Computed values

| compound | space group | case | theory | remark | result |
|---|---|---|---|---|---|
| CV2 | P-3m1 | +2% equibiaxial strain in (11-20), other strain components zero | PBEsol | - | density of states within about 0.2 eV of the Fermi energy 0.539 states/eV per atom; mean Fermi velocity ⟨vF⟩ 2.022 10⁵ m/s; energy relative to the unstrained structure 14.44 meV per atom; mean in-plane stress σ∥ (positive = tensile) 10.42 GPa |
| AlB4NP4 | R3m | - | LDA | - | density of states within about 0.2 eV of the Fermi energy 0.153 states/eV per atom |
| PdPtCu2O4 | P2/m | - | optB88-vdW | - | density of states within about 0.2 eV of the Fermi energy 0.735 states/eV per atom |
| Ag7Zn3 | C2/m | -3% biaxial strain in the (001) plane, other dimensions held | HSE06 | - | density of states within about 0.2 eV of the Fermi energy 0.214 states/eV per atom; energy relative to the unstrained structure 20.95 meV per atom; mean in-plane stress σ∥ (positive = tensile) -7.239 GPa |
| Pd2Cu2Ag3 | Cm | ε_biax = +2% in the (010) plane | LDA | - | density of states within about 0.2 eV of the Fermi energy 0.307 states/eV per atom |
| HfZr2S3Te3 | Cm | at 6 gigapascals | r2SCAN+D3(BJ) | - | density of states within about 0.2 eV of the Fermi energy 0.168 states/eV per atom |
| TiNbNi2Zn2 | P-3m1 | +1.5% biaxial strain in the (0001) plane | WC | - | density of states within about 0.2 eV of the Fermi energy 0.501 states/eV per atom |
| IrCoNi2Al4 | Amm2 | - | PBEsol | - | density of states within about 0.2 eV of the Fermi energy 0.463 states/eV per atom; spin polarization P close to the Fermi level -5.94 %; largest atomic spin magnetic moment 0.291 μ_B |
| LaOs2In2B | P4/mmm | - | r2SCAN | - | density of states within about 0.2 eV of the Fermi energy 0.317 states/eV per atom |
| SrIrFe | Imma | - | LDA | - | density of states within about 0.2 eV of the Fermi energy 0.931 states/eV per atom; spin polarization P close to the Fermi level -56.09 %; largest atomic spin magnetic moment 2.607 μ_B |
| TaW3 | Immm | +1.5% biaxial strain in the (100) plane | PBEsol | - | density of states within about 0.2 eV of the Fermi energy 0.391 states/eV per atom; mean Fermi velocity ⟨vF⟩ 7.599 10⁵ m/s; energy relative to the unstrained structure 11.75 meV per atom; mean in-plane stress σ∥ (positive = tensile) 7.668 GPa |
| WPtS2Se2 | Pm | - | HSE06+D3(BJ) | - | density of states within about 0.2 eV of the Fermi energy 0.381 states/eV per atom |
| Ta3Fe2Cu | P4/mmm | - | r2SCAN | - | density of states within about 0.2 eV of the Fermi energy 0.715 states/eV per atom; spin polarization P close to the Fermi level 47.54 %; largest atomic spin magnetic moment 1.649 μ_B |
| TiP | I4_1md | - | WC | - | density of states within about 0.2 eV of the Fermi energy 0.896 states/eV per atom; mean Fermi velocity ⟨vF⟩ 1.907 10⁵ m/s; spin polarization P close to the Fermi level -4.64 %; largest atomic spin magnetic moment 0.239 μ_B |
| AgCu3Ga3 | I4mm | constrained to the AgCu3Al3 lattice | PBEsol | doubtful | density of states within about 0.2 eV of the Fermi energy 0.280 states/eV per atom |
| NiAu3In | I4mm | - | LAK | - | density of states within about 0.2 eV of the Fermi energy 0.487 states/eV per atom |